Simulation summary

tetragonal CsK$_2$RhO$_2$ (No. 139)
functional: DFT-r2SCAN
lattice constant a: 5.341 Å
lattice constant c: 9.901 Å

rhombohedral Rh$_4$As$_4$TeSe$_3$ (No. 146)
functional: DFT-HSE06
theoretical band gap: 1.26 eV

BaSe2O5 (C2/c), neutral O vacancy (site 3 of 3), 32-atom cell
functional: r2SCAN+D3(BJ)
mean outward shift of the defect site's first shell of neighbours: -0.512 Å
largest shift of a host atom: 0.529 Å

cubic NbVF$_6$ (No. 225), neutral missing Nb atom, 32-atom cell, from the pure elements
functional: DFT (LDA)
remark: not the ground state; doubtful: it includes the strain energy of another functional's geometry
formation energy: 2.98 eV

tetragonal La$_3$ScZn$_4$ (No. 123)
functional: DFT-r2SCAN
density of states within about 0.4 eV of the Fermi level: 0.951 states/eV per atom

Ti$_2$ZnN MAX phase, Ti-site Bi, 6.25% Bi
functional: DFT-HSE06
density of states within about 0.4 eV of the Fermi level: 0.315 states/eV per atom

bixbyite In$_2$O$_3$ (No. 206), In-site Rh (site 1 of 2), 1 in 16
functional: PBE0
theoretical gap between filled and empty levels: 2.547 eV

monoclinic Ba$_2$LaTaO$_6$ (No. 12), Ta-site Pb, 1 in 4
functional: DFT-r2SCAN
net spin moment of the cell: 1 μB
largest spin moment on one atom: 0.158 μB

Sc2Ni6Si, (100) film, about 8 Å thick (on the ordered crystal's own axes)
functional: HSEsol
theoretical band gap: 0.00 eV

orthorhombic Co$_2$NiAgAl$_4$ (No. 65), (100) slab, 12.1 Å film
functional: DFT-PBEsol
density of states within about 0.2 eV of the Fermi level: 0.510 states/eV per atom

rhombohedral Nb$_3$Mo$_3$AgAl (No. 146)
functional: DFT-r2SCAN
density of states within about 0.4 eV of the Fermi level: 1.006 states/eV per atom

cubic YAgPd$_6$O$_8$ (No. 200), neutral O self-interstitial, 32-atom cell, from the pure elements
functional: DFT-PBEsol
formation energy: 2.35 eV

monoclinic Au$_7$Ag$_5$ (No. 12), Ag-site In (next to 5 Ag and 7 Au), 1 in 15
functional: DFT-HSE06
substitution energy: -0.48 eV

tetragonal Mg$_3$Cd$_3$Zn$_2$Se$_8$ (No. 81), Cd-site Hg (site 2 of 2), 1 in 6
functional: optB88-vdW
remark: doubtful: it includes the strain energy of another functional's geometry
substitution energy: 0.98 eV

hexagonal Mg$_3$PdGa$_2$Al$_3$ (No. 189), (10$\bar{1}$0) slab, 11.9 Å film
functional: DFT-r2SCAN
density of states within about 0.2 eV of the Fermi level: 0.320 states/eV per atom

ZrGaSe (P4/nmm)
functional: DFT-PBEsol
formation energy: -1.02 eV/atom

tetragonal Ba$_2$As (No. 139), (100) slab, 9.8 Å film
functional: PET-OMAD-S (machine-learned potential)
surface energy: 0.19 J/m2

tetragonal V$_5$Al$_4$ (No. 139), vanadium-site Ta (next to 6 Al and 6 V), 1 in 15
functional: DFT-HSE06
density of states within about 0.4 eV of the Fermi level: 0.391 states/eV per atom

Zr2Ni2GaSb (I-42d), (110) surface, 6.3 Å film
functional: DFT (LDA)
work function: 4.12 eV

matlockite-type BaFI (P4/nmm), (100) surface, 4.6 Å film
functional: PBEsol+D3
ionization energy: 6.19 eV

orthorhombic CsCu$_5$Se$_3$ (No. 51), (100) slab, 19.8 Å film
functional: DFT-HSE06
electron affinity: 3.94 eV

monoclinic Hf$_3$Ge$_3$N$_8$ (No. 5), Ge-site Al (site 1 of 2), 1 in 6
functional: BEEF-vdW
net spin moment of the cell: 0.999 μB
largest spin moment on one atom: 0.132 μB

SnSTe (R3m), Pb substituting for Sn (3-fold site), 1 in 8
functional: DFT-r2SCAN
lattice constant a: 7.770 Å
lattice constant c: 20.14 Å
mean distance from the doped site to its 3 nearest neighbours: 2.753 Å
change in volume per atom: 1.675 %

cubic SrIn$_5$ (No. 216), neutral In self-interstitial, 24-atom cell, In-rich
functional: r2SCAN+rVV10
remark: doubtful
formation energy: 0.03 eV